Simulation summary

formula	space group	system	functional	result
Mg4TeSe3	P-43m	-	GLLB-SC	effective mass of electrons 0.28 m_e
Sr2AgO4	I4/mmm	+0.5% uniaxial strain along [100]	PET-OMat-S (machine-learned potential)	average volume per atom 15.0 Å³ per atom